DFT results

Q: What does r²SCAN+rVV10 give for the neutral Ta vacancy in TaFe4Zn [F-43m, #216] (24-atom cell)?
A: The D(E) averaged from about 0.4 eV below to about 0.4 eV above EF is 0.663 states/eV per atom, the near-EF spin polarization is -18.73 %, the total spin moment per cell is 32.41 μB and the maximum site-projected spin moment is 2.373 μB.

Task: estimate the BLYP result for Zr6N5O [C2/m, #12].
Answer: D(E) averaged from about 0.4 eV below to about 0.4 eV above EF 0.358 states/eV per atom

Task: estimate the r²SCAN+SOC result for a neutral H interstitial defect in CaYPd6 [P-6m2, #187] (24-atom cell).
Answer: D(E) averaged from about 0.4 eV below to about 0.4 eV above EF 0.569 states/eV per atom

Task: estimate the HSE12s+SOC result for Pt2MgGa2 [Cm, #8].
Answer: D(E) averaged from about 0.4 eV below to about 0.4 eV above EF 0.294 states/eV per atom

Q: What does r²SCAN give for Pt at the Cu position (9-fold site) in Zr3Cu4Ge2 [P31m, #157] (1 in 12)?
A: The D(E) averaged from about 0.4 eV below to about 0.4 eV above EF is 0.381 states/eV per atom.

Q: What does r²SCAN-L give for a neutral Sb vacancy in SrPt5Sb [P-1] (42-atom cell)?
A: The D(E) averaged from about 0.4 eV below to about 0.4 eV above EF is 0.676 states/eV per atom.

Task: estimate the HSE result for C at the N position in Ca3WN3 [P63/m, #176] (1 in 12).
Answer: D(E) averaged from about 0.4 eV below to about 0.4 eV above EF 0.196 states/eV per atom

Q: What does mBEEF give for P at the Bi position in Pd3AuBi2Sb6 [R-3, #148] (1 in 8)?
A: The D(E) averaged from about 0.4 eV below to about 0.4 eV above EF is 0.387 states/eV per atom.

Q: What does GGA-PBEsol give for YScCS [P63mc, #186]?
A: The D(E) averaged from about 0.4 eV below to about 0.4 eV above EF is 0.121 states/eV per atom.

Q: What does BLYP give for Pt6NbAl8 [P-31m, #162] (far pair)?
A: The D(E) averaged from about 0.4 eV below to about 0.4 eV above EF is 0.378 states/eV per atom.

Task: estimate the r²SCAN-L result for the neutral Au vacancy in Ba2AgAuAs2 [P-6m2, #187] (24-atom cell).
Answer: D(E) averaged from about 0.4 eV below to about 0.4 eV above EF 0.203 states/eV per atom

Task: estimate the HSE result for BaPt2Cd4 [P42/mnm, #136].
Answer: D(E) averaged from about 0.4 eV below to about 0.4 eV above EF 0.287 states/eV per atom

Q: What does vdW-DF3-opt1 give for ScIrGa [Pnma]?
A: The D(E) averaged from about 0.4 eV below to about 0.4 eV above EF is 0.542 states/eV per atom.

Q: What does LDA give for Pd3C [R-3c, #167]?
A: The D(E) averaged from about 0.4 eV below to about 0.4 eV above EF is 0.426 states/eV per atom.

Q: What does r²SCAN give for La at the Ba position in Ba2Zn6Sn3 [P31m, #157] (1 in 6)?
A: The D(E) averaged from about 0.4 eV below to about 0.4 eV above EF is 0.231 states/eV per atom.

Task: estimate the GGA-PBEsol result for As at the Ge position in TaNb2Ge2 [P4/mbm, #127] (1 in 12).
Answer: D(E) averaged from about 0.4 eV below to about 0.4 eV above EF 0.570 states/eV per atom

Task: estimate the HSE12 result for Cl at the S position in titanium monosulphide [P-6m2, #187] (1 in 27).
Answer: D(E) averaged from about 0.4 eV below to about 0.4 eV above EF 0.133 states/eV per atom

Task: estimate the r²SCAN+rVV10 result for the neutral Cr vacancy in TaWCr2 [P4/mmm, #123] (32-atom cell).
Answer: D(E) averaged from about 0.4 eV below to about 0.4 eV above EF 0.690 states/eV per atom

Q: What does r²SCAN give for Cs2KVCl6 [Fm-3m, #225] (remark: doubtful: the average over energy may be far from the value at the Fermi level itself, and can even change the other way)?
A: The D(E) averaged from about 0.4 eV below to about 0.4 eV above EF is 0.416 states/eV per atom.

Task: estimate the r²SCAN+D3(BJ) result for SrTa2Nb2O6 [P4/mmm, #123].
Answer: D(E) averaged from about 0.4 eV below to about 0.4 eV above EF 0.211 states/eV per atom

Q: What does GGA-PBEsol give for the neutral Sr vacancy in SrCa2Au [P4/mmm, #123] (32-atom cell)?
A: The D(E) averaged from about 0.4 eV below to about 0.4 eV above EF is 0.907 states/eV per atom.

Q: What does TASK give for a neutral B interstitial in SrRhSn [P4/nmm] (24-atom cell)?
A: The D(E) averaged from about 0.4 eV below to about 0.4 eV above EF is 0.681 states/eV per atom.

Task: estimate the r²SCAN result for a neutral Ge-on-C antisite (site 2 of 3) in Ge4Si5C3 [P3m1, #156] (36-atom cell).
Answer: D(E) averaged from about 0.4 eV below to about 0.4 eV above EF 0.141 states/eV per atom

Q: What does r²SCAN+D3(BJ) give for ordered Si1.5Ge0.5C [P2, #3] (remark: doubtful: the average over energy may be far from the value at the Fermi level itself, and can even change the other way)?
A: The D(E) averaged from about 0.4 eV below to about 0.4 eV above EF is 0.069 states/eV per atom.